With PBEsol, we obtain for YTiNbIr2 intermetallic [I-4m2] a resistivity times mean free path, ρλ (in the basal plane) of 12.78 10⁻¹⁶ Ω m², a resistivity times mean free path, ρλ (along c) of 18.48 10⁻¹⁶ Ω m², a Poisson's ratio (Hill average) of 0.364, a longitudinal speed of sound in a polycrystal of 4.750 km/s, a transverse speed of sound in a polycrystal of 2.198 km/s and an elastic Debye temperature of 274.2 K.
With PBEsol, we obtain for ScPd2Cu intermetallic [I4/mmm] a resistivity times mean free path, ρλ (in the basal plane) of 17.60 10⁻¹⁶ Ω m², a resistivity times mean free path, ρλ (along c) of 9.542 10⁻¹⁶ Ω m², a Poisson's ratio (Hill average) of 0.331, a longitudinal speed of sound in a polycrystal of 5.073 km/s, a transverse speed of sound in a polycrystal of 2.547 km/s and an elastic Debye temperature of 346.2 K.
Calculations on Pt2AsTe [P-6m2] with r2SCAN yield a resistivity times mean free path, ρλ (in the basal plane) of 10.46 10⁻¹⁶ Ω m² and a resistivity times mean free path, ρλ (along c) of 7.414 10⁻¹⁶ Ω m².
With LDA, we obtain for AuAg2Sn [I-4m2] a resistivity times mean free path, ρλ (in the basal plane) of 14.57 10⁻¹⁶ Ω m² and a resistivity times mean free path, ρλ (along c) of 18.13 10⁻¹⁶ Ω m².